{"compound": "InB5N6", "space_group": "R32", "method": "PBE+D3(BJ)", "ΔHf [eV atom⁻¹]": -0.69}
{"compound": "NbW", "space_group": "Cmmm", "method": "r2SCAN", "ΔHf [eV atom⁻¹]": -0.04}
{"compound": "Hf₂SnS₆", "space_group": "P3̄m1", "method": "PBE", "remark": "doubtful: it includes the strain energy of another functional's geometry", "ΔHf [eV atom⁻¹]": -1.20}
{"compound": "LaNbSe₆", "system": "2D sheet", "method": "PBEsol", "ΔHf [eV atom⁻¹]": -0.85}
{"compound": "ordered Sn₀.₅Ge₀.₅O₂", "space_group": "Pnc2", "method": "MACE-MPA-0 (machine-learned potential)", "ΔHf [eV atom⁻¹]": -1.74}
{"compound": "InGaSe₃", "space_group": "R3̄", "method": "PBE+D3(BJ)", "ΔHf [eV atom⁻¹]": -0.45}
{"compound": "Co3GeSnS2", "space_group": "R-3m", "system": "spins ferromagnetic", "method": "PBEsol", "ΔHf [eV atom⁻¹]": -0.41}
{"compound": "SnPbBr₄", "space_group": "P2/m", "method": "r2SCAN", "remark": "doubtful: it includes the strain energy of another functional's geometry", "ΔHf [eV atom⁻¹]": -1.05}
{"compound": "ordered ZnTe₀.₅Se₀.₅", "space_group": "R3̄m", "method": "PET-OMat-S (machine-learned potential)", "ΔHf [eV atom⁻¹]": -0.27}
{"compound": "La3SnVO8", "space_group": "Cmcm", "method": "PBE+U", "ΔHf [eV atom⁻¹]": -3.24}
{"compound": "WPtTe₄", "space_group": "Cm", "method": "rev-vdW-DF2", "ΔHf [eV atom⁻¹]": -0.08}
{"compound": "ordered AlAs₀.₈Sb₀.₂", "space_group": "Cm", "method": "MACE-MPA-0 (machine-learned potential)", "ΔHf [eV atom⁻¹]": -0.41}